[PET-OMat-S (machine-learned potential)] Hf3W3Ga2 in R32, +1.5% biaxial strain in the (0001) plane, other dimensions held: E_strain = 8.337 meV atom⁻¹, direction-averaged in-plane stress σ_ip (positive for tension) = 4.876 GPa